Simulation summary

orthorhombic Co<sub>2</sub>Pd<sub>4</sub>Si<sub>3</sub> (space group Amm2), ferromagnetic (010) sheets with alternating magnetization
functional: r²SCAN
density of electronic states g(E) within roughly 0.2 eV on either side of the Fermi level: 0.597 states/eV per atom
highest spin moment of any atom: 0.866 μ_B

orthorhombic In<sub>4</sub>Se<sub>3</sub> (space group Pnnm), +3.6% biaxial (001) strain at constant perpendicular cell length
functional: PET-OMAD-S (machine-learned potential)
E<sub>strained</sub> − E<sub>unstrained</sub>: 13.32 meV/atom
direction-averaged in-plane stress σ<sub>ip</sub> (positive for tension): 1.974 GPa